At the r2SCAN+rVV10 level, the etch step (*As)(*AsCl)(*Cl)2InCl → the surface without it + InCl3(g) (InCl3 leaving; once the site has reacted with 3 Cl2) on pristine InAs(110) surface (1.57 nm² cell) (remark: the saddle covers only part of the step) shows a In-As distance at the transition state (a bond that the reaction breaks, shorter of two) of 3.01 Å, a In-As distance at the transition state (a bond that the reaction breaks, longer of two) of 3.87 Å, a Cl-In distance at the transition state (a bond that the reaction breaks) of 2.61 Å, a Cl-As distance at the transition state (a bond that the reaction breaks) of 2.94 Å and a lower bound on the transition state's imaginary frequency of 40 cm-1.